Q: What does DD-r2SCAN give for a complex of a vacant C site and O on the C site in 4H-silicon carbide (h and k C sites, moment 0 μB for q = 0 and 1 μB for q = -1, metastable structure for q = 0)?
A: The mass-weighted displacement ΔQ between the charge states (0/-1) is 1.04 amu^½ Å and the largest displacement of an atom between the charge states (0/-1) is 0.08 Å.